With HSE12, we obtain for a neutral As vacancy in SrRhAs (P63/mmc) (24-atom cell) a mean density of states in a window of roughly ±0.4 eV centred on E$_F$ of 0.552 states/eV per atom.

With OFR2, we obtain for orthorhombic intermetallic Mg$_8$Pd$_2$Sn$_3$ (Cmmm) a mean density of states in a window of roughly ±0.4 eV centred on E$_F$ of 0.327 states/eV per atom.

Calculations on a substitutional boron impurity at the carbon site ($\mathrm{B_{C}}$) (site 1 of 2) in beta-CNb$_2$ (P$\bar{3}$1m) (16.7% B) with r2SCAN+rVV10 yield a mean density of states in a window of roughly ±0.4 eV centred on E$_F$ of 0.497 states/eV per atom.

With DFT-LDA, we obtain for W substituting for Cr in CrPt2Ni (P4/mmm) (12.5% W) a mean density of states in a window of roughly ±0.4 eV centred on E$_F$ of 1.138 states/eV per atom, a degree of spin polarisation around E$_F$ of 58.76 %, a net magnetic moment of the simulation cell (spin only) of 18.75 μB and a largest atomic spin magnetic moment of 2.836 μB.

With HSE03, we obtain for trigonal YbZn$_2$As$_2$ (ytterbium zinc arsenide) (P$\bar{3}$m1) (remark: doubtful) a mean density of states in a window of roughly ±0.4 eV centred on E$_F$ of 0.015 states/eV per atom.

With HSE, we obtain for tetragonal Ti$_2$MoSi$_2$ (titanium molybdenum silicide) (P4/mbm) a mean density of states in a window of roughly ±0.4 eV centred on E$_F$ of 0.333 states/eV per atom.

With HSE, we obtain for Hf substituting for Ta in TaNbSi3C5 (P3m1) (1 in 4) a mean density of states in a window of roughly ±0.4 eV centred on E$_F$ of 0.207 states/eV per atom.

Calculations on a neutral Cl vacancy (6-fold site) in Ac4CoCl5 (C2/m) (30-atom cell) with r2SCAN+rVV10 yield a mean density of states in a window of roughly ±0.4 eV centred on E$_F$ of 0.389 states/eV per atom.

With vdW-DF3-opt2, we obtain for a substitutional magnesium impurity at the indium site ($\mathrm{Mg_{In}}$) in tetragonal ordered AuIn$_{0.5}$Al$_{1.5}$ (P$\bar{4}$m2) (1 in 4) a mean density of states in a window of roughly ±0.4 eV centred on E$_F$ of 0.304 states/eV per atom.

Calculations on CsCl-type AlCo with MS-PBEl yield a mean density of states in a window of roughly ±0.4 eV centred on E$_F$ of 0.440 states/eV per atom.

With GGA-PBEsol, we obtain for a substitutional zirconium impurity at the tantalum site ($\mathrm{Zr_{Ta}}$) (next to 12 Mn, 3 Ta and 1 Ti) in trigonal intermetallic TiTa$_3$Mn$_8$ (P3m1) (1 in 9) a mean density of states in a window of roughly ±0.4 eV centred on E$_F$ of 1.392 states/eV per atom, a degree of spin polarisation around E$_F$ of 1.02 % and a largest atomic spin magnetic moment of 0.370 μB.

Calculations on neutral antisite titanium on the iridium sublattice ($\mathrm{Ti_{Ir}}$) in cubic intermetallic ZrTiMoIr (F$\bar{4}$3m) (32-atom cell) with GGA-PBEsol yield a mean density of states in a window of roughly ±0.4 eV centred on E$_F$ of 0.692 states/eV per atom.

Calculations on a substitutional iron impurity at the cobalt site ($\mathrm{Fe_{Co}}$) in filled skutterudite Co$_4$Sb$_{12}$Sn (1 in 8) with HSE yield a mean density of states in a window of roughly ±0.4 eV centred on E$_F$ of 0.227 states/eV per atom.

With rMS-RPBEl, we obtain for cubic Ba$_4$Sb$_3$ (barium antimonide) (I$\bar{4}$3d) a mean density of states in a window of roughly ±0.4 eV centred on E$_F$ of 0.950 states/eV per atom.

With r2SCAN+SOC, we obtain for neutral antisite indium on the gold sublattice ($\mathrm{In_{Au}}$) (site 2 of 2) in orthorhombic intermetallic PdAu$_4$In$_2$ (Cmmm) (28-atom cell) a mean density of states in a window of roughly ±0.4 eV centred on E$_F$ of 0.360 states/eV per atom.

With GGA-PBEsol, we obtain for a substitutional germanium impurity at the silicon site ($\mathrm{Ge_{Si}}$) (next to 5 Hf, 3 Pd and 1 Si) in monoclinic Hf$_2$PdSi$_2$ (hafnium palladium silicide) (C2/m) (1 in 12) a mean density of states in a window of roughly ±0.4 eV centred on E$_F$ of 0.418 states/eV per atom.